Q: What does ωB97M-V/C-PCM//B3LYP-D4 give for the aq. reaction producing Ge(OH)2(OOH)(SiH3) + SiH4 from H2O2 + Ge(OH)2(SiH3)2 (undissociated molecules at 1 mol/L in pure water, no explicit solvent) (remark: checked against only a few measurements)?
A: The change in Gibbs energy on reaction at 25 °C is -33.3 kJ mol⁻¹.

Q: What does ωB97M-V/C-PCM//B3LYP-D4 give for the aqueous reaction NH3 + SiF2(OH)(OSiH3) → SiF2(OH)(NH2) + SiH3(OH) (undissociated molecules at 1 mol/L in pure water, no explicit solvent) (remark: checked against only a few measurements)?
A: The change in Gibbs energy on reaction at 25 °C is 44.7 kJ mol⁻¹.

Task: estimate the ωB97M-V/SMD//B3LYP-D4 result for the aq. reaction producing H2O + Si(GeH3)2(SiH3)(OSiH2OH) from H2O2 + Si(GeH3)2(SiH3)(SiH2OH) (undissociated molecules at 1 mol/L in pure water, no explicit solvent) (remark: checked against only a few measurements).
Answer: change in Gibbs energy on reaction at 25 °C -501.8 kJ mol⁻¹ and electronic energy change of the reaction -517.9 kJ mol⁻¹

Task: estimate the DLPNO-CCSD(T)/CBS//B3LYP-D4 plus ωB97M-V/SMD solvation result for the aq. reaction producing CH3COOH + SiHF2(OH) from CH3C(O)OOH + SiH2F2 (undissociated molecules at 1 mol/L in pure water, no explicit solvent) (remark: checked against only a few measurements).
Answer: change in Gibbs energy on reaction at 25 °C -466.4 kJ mol⁻¹